First-principles data

Task: estimate the DFT-PBEsol result for the band of the S-H stretch of weakly hydrogen-bonded SH bonded to Ge (one mode per cell) at the reacting site before the step S-H* + HfCl4 → S-HfCl3* + HCl on Ge(100)-(2×1) with 0.5 ML SH and 0.5 ML H (one of each on every dimer, SH all on one side of the row) (1.3 nm² cell).
Answer: harmonic frequency 2435 cm⁻¹

Task: estimate the r2SCAN+rVV10 result for the reaction TiCl4 → TiCl3* + Cl* (dissociative adsorption) on bare surface of amorphous InGaZnO₄ (1.16 nm² cell) (remark: one patch of a glass that a learned potential made).
Answer: change in the cell's outward dipole with the products adsorbed, from the surface before the step -0.27 e Å

Task: estimate the PBEsol on rescaled r2SCAN geometries result for I bound to the Al vacancy in intermetallic NiAl [Pm3̄m, #221] (I next to 8 Ni and 6 Al, including the vacancy's formation, I taken from HI with release of H2, removed Al referred to the pure element) (remark: not checked against measurements).
Answer: solution energy E_sol excluding zero-point energy 4.39 eV and solution energy including r2SCAN zero-point energy 4.40 eV

Q: What does LAK on r2SCAN geometries give for an O atom (of a hydroxyl; neighbours In at 2.17 Å (which has 5 O), In at 2.37 Å (6 O), In at 2.55 Å (6 O); H at 0.993 Å; 0.99 Å from the defect) at interstitial H (charge +1; as a hydroxyl; nearest metals In at 2.4 Å, Zn at 2.6 Å, In at 2.6 Å, In at 2.9 Å and Ga at 3.0 Å) in amorphous In-Ga-Zn-O (In:Ga:Zn = 3:1:1) (remark: such values missed their lab check; a learned potential made the glass)?
A: The oxygen-17 quadrupolar coupling C_Q is 5.32 MHz and the electric-field-gradient (EFG) asymmetry η is 0.87.

Q: What does CCSD(T)//ωB97X-D3(BJ) give for gaseous TaEtCl3 (name: trichloro(ethyl)tantalum) (remark: not checked against measurements)?
A: The vertical ionization potential is 7.08 eV, the IE_ad (rearranged cation structure) is 6.68 eV and the vertical EA is 1.05 eV.

Task: estimate the DFT-r2SCAN result for a free-standing (110) slab, 0.62 nm thick, of cobalt silicide (CoSi) [P2₁3, #198] (12 atomic layers, both faces Si-terminated and cut 0.58 Å above the next Co/Si layer, with 3.7 H atoms/nm² adsorbed in an ordered layer on the top face) (remark: not checked against measurements; magnetic here, unlike the bulk, perhaps spuriously).
Answer: adsorption energy per H atom relative to ½ H₂ (negative = bound, no ZPE) -0.18 eV

Q: What does r2SCAN ΔSCF on HSE06 geometries give for an Al atom (bonded to 3 O at 1.81 to 1.91 Å and 1 Al at 2.48 Å; 1.9 Å from the defect's centre; 5.0 Å into the amorphous Al2O3 from the interface at the C face (000-1) of 4H-SiC) at an O vacancy (charge 0; 5.3 Å into the amorphous Al2O3 from the interface at the C face (000-1) of 4H-SiC) in a stack of Al₂O₃-covered 4H-SiC(0001) (remark: atoms' shifts narrowly missed their lab check; one small model of the interface; the frozen core made Al's shifts 12% off in test molecules)?
A: The Al 2p chemical shift relative to the same atom in the absence of the defect is -1.57 eV.

Task: estimate the DFT-PBEsol result for wurtzite AlN with Li on 2.08% of the cation sites and Si on 4.17% of the cation sites (stress-free, one quasi-random Al45Si2LiN48 cell, lowest unconstrained path found for polarization reversal in 48 formula units) (remark: not checked against measurements).
Answer: barrier height for polarization switching 85.5 meV per formula unit